Relaxed structures from a DFT study of gaseous CoCp(CO)(NMe3); name: carbonyl(cyclopentadienyl)(trimethylamine)cobalt

They can include metastable forms and fragments. An ion may have rearranged or come apart. Learned potentials proposed many of the starting structures.

The neutral form of CoCp(CO)(NMe3) (9 C, 1 Co, 14 H, 1 N and 1 O atoms, triplet), relaxed in ωB97X-D3(BJ):
26
pbc="F F F"
Co -0.888 0.126 0.302
C -0.294 -1.503 1.675
C -0.623 -2.092 0.423
C -2.002 -1.846 0.165
C -2.53 -1.12 1.269
C -1.474 -0.883 2.191
H 0.674 -1.549 2.175
H 0.054 -2.655 -0.222
H -2.56 -2.18 -0.709
H -3.558 -0.77 1.372
H -1.563 -0.366 3.147
C -2 1.364 -0.426
O -2.849 2.018 -0.835
C 2.193 -0.006 0.005
N 1.07 0.732 -0.579
C 1.254 2.171 -0.364
C 0.968 0.44 -2.013
H 2.243 0.192 1.085
H 3.153 0.29 -0.459
H 2.042 -1.084 -0.141
H 1.275 2.384 0.715
H 2.199 2.531 -0.816
H 0.416 2.724 -0.81
H 1.897 0.718 -2.549
H 0.126 0.997 -2.445
H 0.779 -0.634 -2.154

The cation of CoCp(CO)(NMe3) (9 C, 1 Co, 14 H, 1 N and 1 O atoms, charge +1, doublet), relaxed in ωB97X-D3(BJ):
26
pbc="F F F"
Co -0.785 0.019 0.272
C -0.215 -1.457 1.629
C -0.656 -2.108 0.415
C -1.987 -1.746 0.189
C -2.385 -0.856 1.266
C -1.31 -0.748 2.184
H 0.769 -1.563 2.083
H -0.045 -2.744 -0.227
H -2.612 -2.048 -0.652
H -3.371 -0.402 1.381
H -1.306 -0.162 3.103
C -1.917 1.106 -0.678
O -2.689 1.711 -1.239
C 2.128 -0.092 -0.012
N 0.945 0.643 -0.524
C 1.102 2.077 -0.171
C 0.909 0.495 -2
H 2.206 0.039 1.074
H 3.044 0.299 -0.484
H 2.034 -1.159 -0.247
H 1.081 2.194 0.922
H 2.064 2.461 -0.55
H 0.29 2.668 -0.614
H 1.861 0.838 -2.439
H 0.093 1.095 -2.422
H 0.751 -0.56 -2.259

The anion of CoCp(CO)(NMe3) (9 C, 1 Co, 14 H, 1 N and 1 O atoms, charge -1, doublet), relaxed in ωB97X-D3(BJ):
26
pbc="F F F"
Co -2.207 0.417 0.524
C -1.431 -0.78 2.263
C -0.823 -1.395 1.134
C -1.855 -1.918 0.31
C -3.105 -1.628 0.924
C -2.848 -0.929 2.143
H -0.903 -0.3 3.089
H 0.247 -1.424 0.915
H -1.714 -2.425 -0.647
H -4.087 -1.908 0.539
H -3.594 -0.605 2.869
C -2.081 1.824 -0.4
O -1.92 2.784 -1.072
C 3.357 0.358 -1.22
N 2.01 0.23 -0.708
C 1.668 1.337 0.174
C 1.04 0.104 -1.786
H 4.078 0.402 -0.386
H 3.497 1.275 -1.841
H 3.61 -0.515 -1.845
H 2.359 1.357 1.033
H 1.724 2.321 -0.345
H 0.64 1.213 0.546
H 1.048 0.987 -2.464
H 0.027 0.012 -1.366
H 1.262 -0.795 -2.383

The neutral form of Co(CO)(NMe3) (4 C, 1 Co, 9 H, 1 N and 1 O atoms, doublet), relaxed in ωB97X-D3(BJ):
16
pbc="F F F"
Co 1.054 -1.426 -0.331
C 2.041 -2.767 -0.688
O 2.71 -3.677 -0.94
C 0.659 1.23 0.721
N -0.135 0.184 0.053
C -0.668 0.703 -1.22
C -1.25 -0.227 0.925
H 0.034 2.121 0.931
H 1.499 1.525 0.078
H 1.062 0.843 1.667
H -1.319 1.581 -1.042
H -1.249 -0.08 -1.724
H 0.163 0.998 -1.875
H -1.831 -1.019 0.434
H -1.916 0.631 1.14
H -0.854 -0.621 1.871

The cation of Co(CO)(NMe3) (4 C, 1 Co, 9 H, 1 N and 1 O atoms, charge +1, triplet), relaxed in ωB97X-D3(BJ):
16
pbc="F F F"
Co 1.031 -1.39 -0.324
C 2.117 -2.87 -0.716
O 2.767 -3.758 -0.958
C 0.654 1.246 0.735
N -0.137 0.19 0.056
C -0.668 0.713 -1.227
C -1.265 -0.226 0.927
H 0.025 2.129 0.939
H 1.493 1.553 0.094
H 1.046 0.864 1.688
H -1.319 1.585 -1.05
H -1.255 -0.066 -1.734
H 0.165 1.023 -1.876
H -1.85 -1.012 0.43
H -1.929 0.63 1.135
H -0.877 -0.61 1.882
